Calculated properties

DFT-r2SCAN gives a (011)-oriented surface of orthorhombic MnRhAs2 (space group No. 26) (As-terminated, with MnRhAs beneath) a workfunction of 4.89 eV.